Calculated properties

r2SCAN+rVV10 predicts that MoZrSe3Te (space group Pm) has an average distance from the Mo site to its 6 nearest neighbors of 2.614 Å.
r2SCAN+rVV10 predicts that SnMoSSe3 (space group Pm) has an average distance from the Mo site to its 6 nearest neighbors of 2.519 Å.
DFT-r2SCAN gives Mo3Se2S2 (space group C2/m) an average distance from the Mo site to its 6 nearest neighbors of 2.531 Å.
DFT-HSE06 predicts that Sr3MoS6 (space group C2/m) has an average distance from the Mo site to its 6 nearest neighbors of 2.378 Å.